Computed values

When an In atom (bonded to 6 O; 3.74 Å from the defect) at an O vacancy holding one H (charge -1; as H on metal; the missing O was bonded to 1 In, 1 Ga and 1 Zn; nearest metals In at 1.5 Å, Ga at 1.7 Å, Zn at 1.9 Å, Zn at 3.4 Å and Zn at 3.4 Å) in a-InGaZnO4 at a low density of 5.24 g/cm³ is calculated with HSE06 on r²SCAN geometries (remark: such values missed their lab check, which had only other elements; a learned potential made the glass; metals trap two of the electrons, and in HSE06 such forms are almost never as stable as charge +1), the ¹¹⁵In quadrupolar coupling constant C_Q is 173 MHz.

When an In atom (bonded to 5 O; 3.22 Å from the defect) at interstitial H (charge -1; as H on metal; nearest metals Zn at 1.6 Å, In at 2.1 Å, Ga at 2.7 Å, Zn at 2.8 Å and In at 3.2 Å) in amorphous In-Ga-Zn oxide (In:Ga:Zn = 2:1:1) is calculated with DFT-r2SCAN (remark: such values missed their lab check, which had only other elements; a learned potential made the glass; usually not the lowest form at this charge), the ¹¹⁵In quadrupolar coupling constant C_Q is -166 MHz and the EFG asymmetry parameter η is 0.18.

We ran HSE06 on r²SCAN geometries on an In atom (bonded to 6 O; 3.74 Å from the defect) at an O vacancy holding one H (charge +1; as H on metal; the missing O was bonded to 2 In and 2 Zn; nearest metals Zn at 2.0 Å, In at 2.1 Å, In at 2.4 Å, Zn at 2.6 Å and Zn at 3.1 Å) in amorphous oxide with a metal composition of In:Ga:Zn = 3:1:1 (remark: such values missed their lab check, which had only other elements; a learned potential made the glass) and found that its ¹¹⁵In quadrupolar coupling constant C_Q is -297 MHz.

We ran DFT-r2SCAN on an In atom (bonded to 6 O; 3.01 Å from the defect) at an O vacancy holding one H (charge -1; as H on metal; the missing O was bonded to 3 In; nearest metals In at 1.5 Å, In at 2.1 Å, In at 2.4 Å, Zn at 2.4 Å and In at 3.6 Å) in amorphous In-Zn-O with In:Zn = 2:1 (remark: such values missed their lab check, which had only other elements; a learned potential made the glass; it may ionize in a larger cell; metals trap two of the electrons, and in HSE06 such forms are almost never as stable as charge +1; includes a lasting rearrangement of the glass) and found that its ¹¹⁵In quadrupolar coupling constant C_Q is 131 MHz and its EFG asymmetry parameter η is 0.65.

We ran HSE06 on r²SCAN geometries on an In atom (bonded to 5 O; 3.67 Å from the defect) at interstitial H (charge -1; as H on metal; nearest metals Ga at 1.6 Å, Ga at 2.4 Å, Ga at 2.7 Å, Ga at 2.8 Å and Zn at 3.4 Å) in amorphous oxide with a metal composition of In:Ga:Zn = 1:2:1 (remark: such values missed their lab check, which had only other elements; a learned potential made the glass; usually not the lowest form at this charge) and found that its ¹¹⁵In quadrupolar coupling constant C_Q is 91 MHz.

When an In atom (bonded to 6 O at 2.12 to 2.32 Å) in In2O3 (amorphous) (non-defective cell, melt-quench realization 3) is calculated with HSE06 on r²SCAN geometries (remark: such values missed their lab check, which had only other elements; a learned potential made the glass; the sign means little, as η is near 1), the ¹¹⁵In quadrupolar coupling constant C_Q is -154 MHz.

We ran DFT-r2SCAN on an In atom (bonded to 4 O; 1.78 Å from the defect) at an O vacancy (charge +2; the missing O was bonded to 4 In; nearest metals In at 1.8 Å, In at 2.2 Å, In at 2.2 Å, In at 2.8 Å and In at 3.6 Å) in amorphous oxide with a metal composition of In:Ga:Zn = 5:1:6 (remark: such values missed their lab check, which had only other elements; a learned potential made the glass; includes a lasting rearrangement of the glass) and found that its ¹¹⁵In quadrupolar coupling constant C_Q is -282 MHz and its EFG asymmetry parameter η is 0.76.

We ran DFT-r2SCAN on an In atom (bonded to 5 O and 1 H; to 5 O without the defect; 2.06 Å from the defect) at interstitial H (charge -1; as H on metal; nearest metals In at 1.8 Å, In at 2.1 Å, Zn at 2.3 Å, In at 3.2 Å and In at 3.3 Å) in amorphous oxide with a metal composition of In:Ga:Zn = 5:1:3 (remark: such values missed their lab check, which had only other elements; a learned potential made the glass; usually not the lowest form at this charge; includes a lasting rearrangement of the glass) and found that its ¹¹⁵In quadrupolar coupling constant C_Q is -134 MHz and its EFG asymmetry parameter η is 0.83.

When an In atom (bonded to 5 O; to 6 O without the defect; 3.15 Å from the defect) at interstitial H (charge -1; as H on metal; nearest metals In at 1.8 Å, In at 2.1 Å, In at 2.9 Å, In at 2.9 Å and In at 3.2 Å) in amorphous oxide with a metal composition of In:Ga:Zn = 10:1:1 is calculated with DFT-r2SCAN (remark: such values missed their lab check, which had only other elements; a learned potential made the glass; usually not the lowest form at this charge), the ¹¹⁵In quadrupolar coupling constant C_Q is 108 MHz and the EFG asymmetry parameter η is 0.64.

When an In atom (bonded to 6 O at 2.11 to 2.49 Å) in amorphous In-Ga-Zn oxide (In:Ga:Zn = 2:2:1) (defect-free, quenched sample 2) is calculated with r²SCAN with semicore states (remark: such values missed their lab check, which had only other elements; a learned potential made the glass), the ¹¹⁵In quadrupolar coupling constant C_Q is -106 MHz.

We ran DFT-r2SCAN on an In atom (bonded to 5 O; 3.58 Å from the defect) at interstitial H (charge -1; as H on metal; nearest metals In at 1.9 Å, In at 1.9 Å, Zn at 3.5 Å, Zn at 3.5 Å and In at 3.6 Å) in amorphous oxide with a metal composition of In:Ga:Zn = 4:2:3 (remark: such values missed their lab check, which had only other elements; a learned potential made the glass; usually not the lowest form at this charge; includes a lasting rearrangement of the glass) and found that its ¹¹⁵In quadrupolar coupling constant C_Q is 329 MHz and its EFG asymmetry parameter η is 0.79.

When an In atom (bonded to 6 O at 2.10 to 2.43 Å) in amorphous oxide with a metal composition of In:Ga:Zn = 3:1:2 (non-defective cell, melt-quench realization 3) is calculated with r²SCAN with semicore states (remark: such values missed their lab check, which had only other elements; a learned potential made the glass; the sign means little, as η is near 1), the ¹¹⁵In quadrupolar coupling constant C_Q is -212 MHz.

We ran DFT-r2SCAN on an In atom (bonded to 4 O; to 5 O without the defect; 2.55 Å from the defect) at an O vacancy holding two H (charge 0; as two H on metals; the missing O was bonded to 3 In and 1 Ga; nearest metals Ga at 1.9 Å, In at 2.3 Å, In at 2.6 Å, In at 2.6 Å and Ga at 3.3 Å) in amorphous oxide with a metal composition of In:Ga:Zn = 2:1:2 (remark: such values missed their lab check, which had only other elements; a learned potential made the glass) and found that its ¹¹⁵In quadrupolar coupling constant C_Q is -270 MHz and its EFG asymmetry parameter η is 0.63.

We ran DFT-r2SCAN on an In atom (bonded to 5 O; 3.18 Å from the defect) at an O vacancy holding two H (charge +2; as one H on metal and a hydroxyl; the missing O was bonded to 2 In and 1 Zn; nearest metals Zn at 1.9 Å, In at 2.0 Å, In at 2.3 Å, In at 3.2 Å and In at 3.4 Å) in amorphous In-Zn-O with In:Zn = 1:1 (remark: such values missed their lab check, which had only other elements; a learned potential made the glass) and found that its ¹¹⁵In quadrupolar coupling constant C_Q is 253 MHz and its EFG asymmetry parameter η is 0.79.

We ran DFT-r2SCAN on an In atom (bonded to 5 O; 3.84 Å from the defect) at an O vacancy holding one H (charge +1; as H on metal; the missing O was bonded to 1 Ga and 3 Zn; nearest metals Ga at 1.7 Å, Zn at 2.1 Å, Zn at 2.4 Å, Zn at 2.8 Å and Zn at 3.3 Å) in amorphous oxide with a metal composition of In:Ga:Zn = 1:3:6 (remark: such values missed their lab check, which had only other elements; a learned potential made the glass; the sign means little, as η is near 1) and found that its ¹¹⁵In quadrupolar coupling constant C_Q is 177 MHz and its EFG asymmetry parameter η is 0.90.

When an In atom (bonded to 6 O at 2.06 to 2.55 Å) in amorphous In-Ga oxide (In:Ga = 3:1) (defect-free, quenched sample 3) is calculated with DFT-r2SCAN (remark: such values missed their lab check, which had only other elements; a learned potential made the glass), the ¹¹⁵In quadrupolar coupling constant C_Q is -325 MHz and the EFG asymmetry parameter η is 0.52.

We ran HSE06 on r²SCAN geometries on an In atom (bonded to 5 O at 2.05 to 2.19 Å) in amorphous In-Ga-Zn oxide (In:Ga:Zn = 4:1:1) (defect-free, quenched sample 3) (remark: such values missed their lab check, which had only other elements; a learned potential made the glass) and found that its ¹¹⁵In quadrupolar coupling constant C_Q is -195 MHz.

When an In atom (bonded to 5 O; 2.27 Å from the defect) at an O vacancy (charge +2; the missing O was bonded to 1 In and 3 Zn; nearest metals In at 2.3 Å, Zn at 2.4 Å, Zn at 2.5 Å, Zn at 2.7 Å and Zn at 3.3 Å) in amorphous In-Zn-O with In:Zn = 1:2 is calculated with LAK on r²SCAN geometries (remark: such values missed their lab check, which had only other elements; a learned potential made the glass), the ¹¹⁵In quadrupolar coupling constant C_Q is 214 MHz.

We ran HSE06 on r²SCAN geometries on an In atom (bonded to 5 O at 2.05 to 2.23 Å) in amorphous In-Ga-Zn oxide (In:Ga:Zn = 1:1:4) (defect-free, quenched sample 3) (remark: such values missed their lab check, which had only other elements; a learned potential made the glass; the sign means little, as η is near 1) and found that its ¹¹⁵In quadrupolar coupling constant C_Q is 261 MHz.

When an In atom (bonded to 6 O at 2.10 to 2.39 Å) in amorphous oxide with a metal composition of In:Ga:Zn = 1:1:2 (non-defective cell, melt-quench realization 1) is calculated with LAK on r²SCAN geometries (remark: such values missed their lab check, which had only other elements; a learned potential made the glass), the ¹¹⁵In quadrupolar coupling constant C_Q is -104 MHz.